DFT results

Compound & Symmetry & System & Functional & Remark & Result \\
\hline
Sc4SnAsTe2 & P2/m & on the lattice of Sc4GeAsTe2 & r2SCAN & - & average nearest-neighbor distance 2.786 Å; mean distance d_avg of the 6 nearest atoms from the Sn site 2.803 Å \\
Au2SiO3 & No. 11 & - & evGW0@PBEsol & - & calculated lowest direct bandgap 2.645 eV \\
Mn3Pt4Ni4 & No. 71 & -1.5% (001) biaxial strain & PBEsol & not the ground state; doubtful: the cells may be in different spin or electronic states, so their differences needn't come from the stated change & degree of spin polarisation around EF 30.37 % \\
BaYCuS2Te & Cmcm & - & PET-OMAD-S (machine-learned potential) & - & mean atomic volume 26.3 Å³ per atom \\
Fe6TlSn & P4/mmm & no spin & BEEF-vdW & doubtful: it includes the strain energy of another functional's geometry & energy relative to the ferromagnetically initialized state 509.7 meV per Fe atom \\
Hf2ZrSnO8 & No. 111 & - & HSE06+BSE & - & electron–hole binding energy of the lowest direct excitonic state 0.646 eV; spectral position of the lowest-energy bright exciton 5.111 eV; energy at which optical absorption first reaches 10 per micrometre 5.069 eV; R at 589 nm 13.93 %; index of refraction n for 589 nm light 2.191 \\
C6H8FNO2 & No. 76 & - & HSEsol & - & calculated bandgap energy 6.91 eV \\
PtTi4Al5 & P4/m & +2.4% uniaxial strain along [001] & r2SCAN-L & - & electronic DOS in a window of about ±0.2 eV centered on the Fermi energy 0.586 states/eV per atom; elastic strain energy 1.850 meV per atom; uniaxial normal stress (compression negative) 1.403 GPa \\